Computed values

With ωB97M(2)//PBE0-D3(BJ), we obtain for the gas-phase reaction Mo((CH3)3CN)2(N(CH3)2)2 → MoH((CH3)3CN)2(N(CH3)2) + CH3NCH2 (remark: the same calculation in ωB97M-V missed its lab check on main-group barriers) an activation enthalpy at 298 K (one step) of 193.5 kJ/mol. Calculations on the reaction O-H* + Ru(EtCp)2 → O-Ru(EtCp)* + EtCpH (Ru(EtCp)2 = bis(ethylcyclopentadienyl)ruthenium) at a full inhibitor layer of acetylacetone (enol) (bound by Hacac → C5H7O2* + H*; 0.7 per nm²) on amorphous SiO2 film surface with an areal OH density of 4.1/nm² (1.45 nm² surface unit cell, gas-phase pressure of 10 Pa) with transition-state theory on optB88-vdW//r2SCAN+rVV10 (remark: not checked against measurements; one patch of a glass that a learned potential made; the product can fall back, so it assumes a further step that takes 1 s; the slab has a lower form; with estimated vibrations) yield a log10 of the net rate per site in s⁻¹, ignoring competing reactions (150 °C) of -10.7, a log10 of the net rate per site in s⁻¹, ignoring competing reactions (250 °C) of -10.2 and a log10 of the net rate per site in s⁻¹, ignoring competing reactions (350 °C) of -10.3. Calculations on a lone Ru adatom on the Si-alloyed Ta(110) surface, with Si in 25% of top-layer sites with transition-state theory on r2SCAN+rVV10 (remark: not checked against measurements; the added element's arrangement is assumed; the prefactor is assumed, and may be tenfold off) yield a rate per path of exchange with a surface atom (25 °C) of 1.2 s⁻¹, a rate per path of exchange with a surface atom (100 °C) of 410 s⁻¹, a rate per path of exchange with a surface atom (250 °C) of 300000 s⁻¹ and a rate per path of exchange with a surface atom (400 °C) of 1.2e+07 s⁻¹. With scalar-relativistic r2SCAN, we obtain for a single gas-phase pair of neutral Ge and Cd atoms (different orbitals for different spins, lowest state found) (remark: the basis may hold a barely bound electron too tightly) an expectation value of S² (0.35 Å apart) of 1.00.